{"compound": "CpZr(NMe2)3 precursor adsorbed on clean Ti(0001)", "system": "coverage 0.84 per nm², intact", "method": "rev-vdW-DF2", "remark": "the same calculation in r2SCAN+rVV10 missed its lab check; the program warned about an electronic state; partly dissociated, with a bond stretched by over 18%; at best metastable, as a reacted form is lower in r2SCAN+rVV10", "adsorption energy (negative if bound) [eV]": -4.69}
{"compound": "O3 adsorbed on Ru(0001) precovered with 1.3 hfac per nm²", "system": "1.59 nm² cell, hfac: hexafluoroacetylacetonate", "method": "r²SCAN+rVV10//rev-vdW-DF2", "remark": "the same calculation in rev-vdW-DF2 missed its lab check on clean surfaces; an adsorbed state may be short-lived; only a state on top of the layer, and a chemisorbed one may have been missed; it may split as it lands", "adsorption energy (negative if bound) [eV]": -0.27}
{"compound": "N2 adsorbed on fluorinated anatase TiO2(101), with 5.2 terminal F and 5.2 bridging F per nm²", "system": "coverage 0.86 per nm², intact", "method": "RPBE-D3//r²SCAN+rVV10", "remark": "not checked against measurements", "adsorption energy (negative if bound) [eV]": -0.13}
{"compound": "CHF₃ on the clean bixbyite Y₂O₃(111) surface", "system": "coverage 0.52 per nm², intact", "method": "ωB97M-V//r²SCAN+rVV10", "remark": "not checked against measurements", "adsorption energy (negative if bound) [eV]": -0.78}
{"compound": "CO on Al-terminated Ni₂Al₃(101̄1)", "method": "optB88-vdW//rev-vdW-DF2", "remark": "the same calculation in rev-vdW-DF2 missed its lab check", "adsorption energy (negative if bound) [eV]": -1.44, "formation energy (against CH4(g), H2O(g) and H2(g)) [eV]": 1.19}
{"compound": "NO adsorbed on Si(100)-(2×1), with one NH2 and one H on each dimer, and every NH2 on the same side of the row", "system": "coverage 0.85 per nm², intact", "method": "RPBE-D3//r²SCAN+rVV10", "remark": "not checked against measurements; at best metastable, as a reacted form is lower in r2SCAN+rVV10", "adsorption energy (negative if bound) [eV]": -0.21}
{"compound": "Ni(Me-amd)2 adsorbed on Al/Ni-terminated NiAl(110) precovered with 5.5 C2H5 per nm²", "system": "1.64 nm² cell, Me-amd: N,N'-dimethylacetamidinate", "method": "RPBE//rev-vdW-DF2", "remark": "the same calculation in rev-vdW-DF2 missed its lab check on clean surfaces; the layer rearranges into a lower form than its reference", "adsorption energy (negative if bound) [eV]": 0.45}
{"compound": "HI adsorbate on Si-terminated Mo₃Si(110) bearing 6.7 I atoms nm⁻²", "system": "1.35 nm² cell", "method": "r²SCAN+rVV10//rev-vdW-DF2", "remark": "the same calculation in rev-vdW-DF2 missed its lab check on clean surfaces", "adsorption energy (negative if bound) [eV]": -0.30}
{"compound": "(CH₃)₃CNH₂ adsorbed on the (111) face of iridium after preadsorption of 1.9 C5H4CH3 groups per nm²", "system": "1.61 nm² cell", "method": "RPBE//rev-vdW-DF2", "remark": "the same calculation in rev-vdW-DF2 missed its lab check on clean surfaces", "adsorption energy (negative if bound) [eV]": 0.13}
{"compound": "TiCpCl3 adsorbed on Al-terminated Al3Ti(110) precovered with 5.0 C2H5 per nm²", "system": "1.4 nm² cell", "method": "rev-vdW-DF2", "remark": "this method missed its lab check on clean surfaces", "adsorption energy (negative if bound) [eV]": -0.47}
{"compound": "NH₂ on C(111):H (diamond, one H per topmost C)", "system": "coverage 1.14 per nm², intact", "method": "ωB97M-V//r²SCAN+rVV10", "remark": "not checked against measurements; at best metastable, as a reacted form is lower in r2SCAN+rVV10", "adsorption energy (negative if bound) [eV]": -0.14}
{"compound": "N₂ adsorbed on GaN(0001) with NH₂ on 3/4 of the top Ga atoms and NH₃ on the remaining 1/4", "system": "coverage 0.95 per nm², intact", "method": "rev-vdW-DF2//r²SCAN+rVV10", "remark": "not checked against measurements; the slab has an unscreened polarization field", "adsorption energy (negative if bound) [eV]": -0.09}